Formula; System; Theory; Remark; Transition-state energy relative to the separated reactants [eV]; Activation energy from the adsorbed state [eV]; Transition-state energy difference between the inhibited and uninhibited surfaces (inhibited − uninhibited, each at its best site) [eV]; Reaction energy from the separated reactants to the adsorbed products [eV]; Reaction energy to the fully separated products, referenced to the separated reactants [eV]
a-SiO₂ (4.1 OH/nm²); "reaction O-H* + WCl5 → O-WCl4* + HCl at a full inhibitor layer of (dimethylamino)trimethylsilane (bound by SiMe3(NMe2) + H* → SiC3H9* + C2H7N; 2.8 per nm²), 1.45 nm² cell"; rev-vdW-DF2//r2SCAN+rVV10; "not checked against measurements; one patch of a glass that a learned potential made; the slab has a lower form"; 1.84; 2.29; 2.20; 1.29; 0.57